Simulation summary

Within PBEsol ΔSCF on r2SCAN geometries, a Hf atom (bonded to 6 O at 1.96 to 2.45 Å; 5.5 Å into the amorphous HfO2 from the electrode's outer plane) in a stack of sandwich of non-crystalline HfO2 between TiN(001) slabs (oxygen content raised by 5.2 atoms per nm²) (remark: atoms' shifts narrowly missed their lab check; one small model of the interface; the stack has a lower, rebuilt form; the shift's zero is unsure by a few tenths of an eV; the frozen core made Hf's shifts 21% too large in test molecules) is found to have an EB − ⟨EB⟩ for Hf 4f (average taken in amorphous HfO2, 3–5.5 Å from the metal) of -0.07 eV, a Hf 4f core-level shift in the initial-state approximation with respect to the mean line in the amorphous HfO2 between 3 and 5.5 Å from the metal of -0.17 eV and a final-state contribution to the Hf 4f core-level shift relative to the mean line in amorphous HfO2 3 to 5.5 Å from the metal of 0.10 eV.
A Hf atom (bonded to 5 O at 1.93 to 2.25 Å; 2.4 Å from the defect's centre; 0.5 Å into the amorphous HfO2 from the interface) at an O vacancy with added 2 H (charge +4; 1.2 Å into the amorphous InGaZn4O7 from the interface) in a stack of amorphous InGaZn4O7 capped with amorphous HfO2 was studied in HSE06 ΔSCF (remark: atoms' shifts narrowly missed their lab check; one small model of the interface; includes a wider rearrangement of the stack; the passivant doesn't stay bonded at the defect; the frozen core made Hf's shifts 21% too large in test molecules), where its hafnium 4f binding energy minus its average over the interior of the amorphous HfO2 lacking the defect equals 0.86 eV.
The H–F complex (H_i–F_O) in monoclinic HfO2 (P2_1/c) (charge 0, on the O site with 3 Hf at 2.04 to 2.14 Å, atom: Hf with 1 H at 2.00 Å, 6 O at 2.08 to 2.24 Å and 1 F at 2.19 Å, 2.0 Å from the defect) was studied in r2SCAN ΔSCF (remark: such values missed their lab check, which had only other elements; the frozen core may make Hf's shifts 10 to 20% too large), where its change in hafnium 4f binding energy from its perfect-crystal value equals 0.00 eV, its initial-state term of ΔEB(Hf 4f) (defective minus perfect crystal) equals 0.14 eV and its final-state term of the Hf 4f CLS (referenced to the defect-free bulk) equals -0.14 eV.
A Hf atom (bonded to 7 O at 2.03 to 2.51 Å; 4.1 Å into the amorphous HfO2 from the SiO2/HfO2 interface nearest the channel's upper face) in a stack of HfO2/SiO2/Si(110) was studied in PBEsol ΔSCF on HSE06 geometries (remark: atoms' shifts narrowly missed their lab check; one small model of the interface; a final state kept from drawing electrons into an empty level; the frozen core made Hf's shifts 21% too large in test molecules), where its ΔEB(Hf 4f) referenced to the average line position inside the a-HfO2 layer equals 0.01 eV, its Hf 4f binding-energy shift in the initial-state approximation, referenced to the mean line inside the amorphous HfO2 layer equals 0.04 eV and its final-state term of ΔEB(Hf 4f) relative to the mean line inside the a-HfO2 equals -0.03 eV.
A Hf atom (bonded to 6 O at 2.04 to 2.28 Å; 0.9 Å into the orthorhombic HfO2 from the interface) in a stack of orthorhombic HfO2(100)/amorphous SiO2 stack was studied in PBEsol ΔSCF on HSE06 geometries (remark: atoms' shifts narrowly missed their lab check; one small model of the interface; the frozen core made Hf's shifts 21% too large in test molecules), where its Hf 4f photoelectron peak shift in binding energy, zeroed at the mean line within the orthorhombic HfO2 film equals 0.48 eV, its initial-state part of the Hf 4f shift (relative to the mean line inside the orthorhombic HfO2) equals 0.31 eV and its final-state (screening) part of the Hf 4f shift (relative to the mean line inside the orthorhombic HfO2) equals 0.17 eV.
The H–vacancy complex (H_i–v_O) in HfZrO4 (Pc) (polar orthorhombic phase, Hf and Zr in alternate (001) planes, charge -3, on the O site with 2 Zr at 2.04 to 2.16 Å and 1 Hf at 2.13 Å, atom: Hf with 1 H at 2.04 Å and 6 O at 2.04 to 2.22 Å, 2.0 Å from the defect) was studied in r2SCAN ΔSCF (remark: such values missed their lab check, which had only other elements; the frozen core may make Hf's shifts 10 to 20% too large; less sure, as charge may have moved towards the hole), where its change in hafnium 4f binding energy from its perfect-crystal value equals -0.75 eV and its final-state term of the Hf 4f CLS (referenced to the defect-free bulk) equals -0.47 eV.
Within LAK ΔSCF on r2SCAN geometries, a Hf atom (bonded to 6 O at 2.04 to 2.36 Å and 1 Pt at 2.73 Å; 2.5 Å into the monoclinic HfO2(010) from the electrode's outer plane) in a stack of monoclinic HfO2(010) between Pt(111) electrodes (remark: atoms' shifts narrowly missed their lab check; one small model of the interface; the shift's zero is unsure by a few tenths of an eV; the frozen core made Hf's shifts 21% too large in test molecules) is found to have a ΔBE(Hf 4f) vs. the mean in monoclinic HfO2(010) at 3–5.5 Å from the metal of -0.37 eV.
A Hf atom (bonded to 7 O at 1.94 to 2.53 Å and 1 H at 2.01 Å; bonded to the added H; 1.5 Å into the orthorhombic Hf0.5Zr0.5O2 from the interface) at interstitial H (charge -1; 3.4 Å into the orthorhombic Hf0.5Zr0.5O2 from the interface) in a stack of orthorhombic Hf0.5Zr0.5O2(100)/amorphous SiO2 stack was studied in r2SCAN ΔSCF on HSE06 geometries (remark: atoms' shifts narrowly missed their lab check; one small model of the interface; the alloy is an ordered stand-in; the frozen core made Hf's shifts 21% too large in test molecules), where its change in the same atom's Hf 4f binding energy on introducing the defect equals -0.48 eV.
A Hf atom (bonded to 7 O at 2.04 to 2.26 Å; 6.4 Å into the orthorhombic HfO2 from the interface) in a stack of orthorhombic HfO2(100)/amorphous Al2O3 stack was studied in HSE06 ΔSCF (remark: atoms' shifts narrowly missed their lab check; one small model of the interface; the frozen core made Hf's shifts 21% too large in test molecules), where its Hf 4f photoelectron peak shift in binding energy, zeroed at the mean line within the orthorhombic HfO2 film equals -0.10 eV.
Within HSE06 ΔSCF, a Hf atom (bonded to 8 O at 2.01 to 2.80 Å; 2.2 Å into the amorphous HfO2 from the interface) in a stack of amorphous In3GaZn2O8 capped with amorphous HfO2 (remark: atoms' shifts narrowly missed their lab check; one small model of the interface; the frozen core made Hf's shifts 21% too large in test molecules) is found to have a ΔEB(Hf 4f) referenced to the average line position inside the a-HfO2 layer of -0.42 eV.
The H–Hf complex (H_i–Hf_Si) in low quartz (SiO2) (charge +1, atom: Hf with 4 O at 1.90 to 2.09 Å, part of the defect) was studied in PBEsol ΔSCF on r2SCAN geometries (remark: such values missed their lab check, which had only other elements; the frozen core may make Hf's shifts 10 to 20% too large), where its Hf 4f core-level binding energy shift relative to substitutional Hf on the Si site in charge state 0 equals 1.60 eV.
A Hf atom (bonded to 6 O at 2.02 to 2.29 Å; 2.2 Å from the defect's centre; 5.0 Å into the amorphous HfO2 from the interface) at an O vacancy (charge +2; 5.8 Å into the amorphous HfO2 from the interface) in a stack of amorphous InGa3Zn2O8 capped with amorphous HfO2 was studied in HSE06 ΔSCF (remark: atoms' shifts narrowly missed their lab check; one small model of the interface; the frozen core made Hf's shifts 21% too large in test molecules), where its hafnium 4f binding energy minus its average over the interior of the amorphous HfO2 lacking the defect equals 0.21 eV.